- HfNb3Si4 (Pmmm): PBE electronic DOS in a window of about ±0.2 eV centered on the Fermi energy 0.462 states/eV per atom
- α-MoB2 (P6/mmm): LDA+SOC electronic DOS in a window of about ±0.2 eV centered on the Fermi energy 0.495 states/eV per atom, average v_F 6.409 10⁵ m/s
- NiAl6 (#166), biaxially strained by -3.6% in the (0001) plane: rev-vdW-DF2 electronic DOS in a window of about ±0.2 eV centered on the Fermi energy 0.378 states/eV per atom
- molybdenum mononitride (#194): LDA electronic DOS in a window of about ±0.2 eV centered on the Fermi energy 0.367 states/eV per atom
- Pd4Pt2Si3 (#38), lattice parameters set to Pd4Ni2Si3 values: PBEsol electronic DOS in a window of about ±0.2 eV centered on the Fermi energy 0.171 states/eV per atom
- AuNiCd2Pb2 (F222): PBE (remark: doubtful) electronic DOS in a window of about ±0.2 eV centered on the Fermi energy 0.538 states/eV per atom
- HfCrC (#156), lattice parameters set to HfMoC values: revPBE electronic DOS in a window of about ±0.2 eV centered on the Fermi energy 0.816 states/eV per atom, average v_F 2.150 10⁵ m/s, DOS spin polarization near E_F -24.73 %, max. atomic spin moment m_s 1.599 Bohr magnetons
- Sr2Tl2NP (#47), external pressure of 0.5 GPa: PBEsol electronic DOS in a window of about ±0.2 eV centered on the Fermi energy 0.497 states/eV per atom
- Ti6GaBSb (#174), +1% strain along the [0001] axis, no transverse cell relaxation: PBE electronic DOS in a window of about ±0.2 eV centered on the Fermi energy 0.692 states/eV per atom, strain energy E_s 0.481 meV/atom, uniaxial tensile stress (negative in compression) 1.939 GPa
- Li3SeS2 (#123), external pressure of 15 GPa: PBE electronic DOS in a window of about ±0.2 eV centered on the Fermi energy 0.244 states/eV per atom
- HfTaTiSi6 (#3): SCAN electronic DOS in a window of about ±0.2 eV centered on the Fermi energy 0.264 states/eV per atom
- SnTiWTe6 (#8): r2SCAN electronic DOS in a window of about ±0.2 eV centered on the Fermi energy 0.442 states/eV per atom
- indium(III) antimonide (#129): vdW-DF-cx (remark: doubtful) electronic DOS in a window of about ±0.2 eV centered on the Fermi energy 0.333 states/eV per atom, average v_F 6.282 10⁵ m/s
- CaCuZrO4 (I4mm): PBEsol (remark: doubtful) electronic DOS in a window of about ±0.2 eV centered on the Fermi energy 0.094 states/eV per atom
- Cr3Si (Pm-3n), +2% biaxial strain in the (110) plane, other dimensions held: r2SCAN electronic DOS in a window of about ±0.2 eV centered on the Fermi energy 0.686 states/eV per atom, strain energy E_s 17.46 meV/atom, mean in-plane stress (negative in compression) 11.81 GPa
- B2 TiPt: PBE electronic DOS in a window of about ±0.2 eV centered on the Fermi energy 1.461 states/eV per atom, average v_F 3.799 10⁵ m/s
- ordered W0.75Mo0.25 (#10): LDA electronic DOS in a window of about ±0.2 eV centered on the Fermi energy 0.496 states/eV per atom
- BaAu5 (#191), +4.5% strain along the [1-100] axis, no transverse cell relaxation: LDA (remark: doubtful: the k-mesh, or the interpolation on it, may be too coarse) electronic DOS in a window of about ±0.2 eV centered on the Fermi energy 0.462 states/eV per atom
- ordered Sn0.5Ge0.5 (#51), applied [100]–[010] shear of +1.5%: PBE+D3(BJ) (remark: doubtful) electronic DOS in a window of about ±0.2 eV centered on the Fermi energy 0.099 states/eV per atom
- Mg3PbS4 (#221), lattice parameters set to Mg3CdS4 values: RPBE electronic DOS in a window of about ±0.2 eV centered on the Fermi energy 0.024 states/eV per atom
- NbSnSe2Te2 (P2/m), -4.5% biaxial strain in the (001) plane, other dimensions held: LDA electronic DOS in a window of about ±0.2 eV centered on the Fermi energy 0.407 states/eV per atom
- Sn2HgN2 (#99): PBEsol electronic DOS in a window of about ±0.2 eV centered on the Fermi energy 0.272 states/eV per atom
- In2B3PSb4 (#160): rSCAN electronic DOS in a window of about ±0.2 eV centered on the Fermi energy 0.320 states/eV per atom
- copper(II) oxide, atomically thin sheet: LDA (remark: doubtful) electronic DOS in a window of about ±0.2 eV centered on the Fermi energy 0.680 states/eV per atom